First-principles data

* Cu₈Ni₄Sr in I4/mmm: HSE06 D(E) averaged from about 0.4 eV below to about 0.4 eV above EF 0.320 states/eV per atom
* Al₉CuNi₂Pt₃ in P3m1: r2SCAN+rVV10+SOC D(E) averaged from about 0.4 eV below to about 0.4 eV above EF 0.196 states/eV per atom
* Ba₂PdSr in Immm, point defect Cd_Pd, 20% Cd: AM05 D(E) averaged from about 0.4 eV below to about 0.4 eV above EF 0.947 states/eV per atom
* InGa2TeSe2 in Cm, sheet, 2 layers: rVV10 (remark: doubtful) electron affinity 4.51 eV
* Ba₂MnO₆Po in Fm-3m, (110) slab, 5.8 Å film: PBEsol+SOC (remark: not the ground state) magnetic moment 0.30 Bohr magnetons per atom
* BaMgCu2 in R-3m, Pb substituting for Mg, 1 in 8: PBEsol D(E) averaged from about 0.4 eV below to about 0.4 eV above EF 0.532 states/eV per atom
* GeN₂Sr₆ in C2/m: PBEsol (remark: without LO-TO splitting) highest-frequency Γ mode without LO–TO splitting 349 cm⁻¹
* Ga₂Mg₆Pt in P-62m: PBEsol+SOC D(E) averaged from about 0.4 eV below to about 0.4 eV above EF 0.354 states/eV per atom